DFT results

Formula	Space group	Case	Functional	Remark	Result
ScAgGa(112̄0) surface	P6₃/mmc, hexagonal	thickness t = 8.9 Å	GGA-PBEsol	-	surface energy 1.50 J/m^2
Sc4HfN5	Immm	(010) surface, 6.7 Å film	GAM	-	average DOS within approximately ±0.2 eV of the Fermi level 0.181 states/eV per atom
antiperovskite Ba₃SnO	-	phosphorus dopant on a tin site, 1 in every 7 substituted	r²SCAN	-	ΔE_sub 0.15 eV
MoO2	-	(110) film, about 10 Å thick, with Se for the outermost O	GGA-PBEsol	-	mean nearest-neighbor separation 2.024 Å; geometric thickness (center to center of the outermost atoms) 11.54 Å; distance from a substituent to the closest unsubstituted atom of the slab 2.623 Å
RhPt₂Ge₄	C2/m, monoclinic	-	WC	doubtful: it includes the strain energy of another functional's geometry	formation energy -0.39 eV/atom
Nb₃V₂CN₄	P3m1, trigonal	neutral niobium on the vanadium site (next to 3 C and 3 N), 40-atom supercell	v2-sregTM	-	average DOS within approximately ±0.4 eV of the Fermi level 0.380 states/eV per atom
KSO4	P-1	-	GGA-PBEsol	-	Hill shear modulus 10.05 GPa; Young's modulus (Voigt–Reuss–Hill average) 25.39 GPa; Voigt-Reuss-Hill Poisson ratio ν_VRH 0.262; polycrystalline longitudinal elastic wave velocity vl 3.599 km s⁻¹; aggregate shear-wave velocity VS 2.043 km s⁻¹; θD from the mean sound velocity 271.1 K
InAl₂P₃(010) surface	Cc, monoclinic	thickness t = 11.9 Å	r²SCAN+D4	-	CBM depth below vacuum 4.08 eV
Ti₃WRu₂	P4/mmm, tetragonal	-	GGA-PBEsol	-	elastic modulus C33 374.3 GPa; elastic modulus C44 95.22 GPa; Voigt-Reuss-Hill Poisson ratio ν_VRH 0.305; polycrystalline longitudinal elastic wave velocity vl 5.978 km s⁻¹; aggregate shear-wave velocity VS 3.166 km s⁻¹; θD from the mean sound velocity 431.1 K
L12 ScAl₃	-	neutral scandium on the aluminum site, 32-atom supercell	r²SCAN	-	mean outward relaxation of the nearest neighbours around the defect 0.037 Å; largest host-atom relaxation distance 0.077 Å
Fr2KAlCl6	Fm-3m	(110) surface, 15.0 Å film	HSE	-	E_vac − E_VBM 7.15 eV
Sc₄GeN₃	P6₃/mmc, hexagonal	tin dopant on a germanium site, x_Sn = 16.7%	r²SCAN	-	average DOS within approximately ±0.4 eV of the Fermi level 0.188 states/eV per atom
Ca3Y	P4/nmm	neutral Ca vacancy (site 2 of 3), 32-atom cell, Ca-rich	r²SCAN+SOC	doubtful: it includes the strain energy of another functional's geometry	formation enthalpy 1.48 eV
ordered Cd₀.₂₅Hg₀.₇₅Se	P4̄3m, cubic	-	PBEsol+D3(BJ)	doubtful: it includes the strain energy of another functional's geometry	formation energy -0.23 eV/atom
VPO5	P4/nmm	sheet, 1 layer	rVV10	-	hole effective mass (harmonic mean over directions) 1.708 m_0
NiCu₅	Amm2, orthorhombic	neutral copper-site vacancy (site 1 of 5), 36-atom supercell	r²SCAN+rVV10	-	average DOS within approximately ±0.4 eV of the Fermi level 0.518 states/eV per atom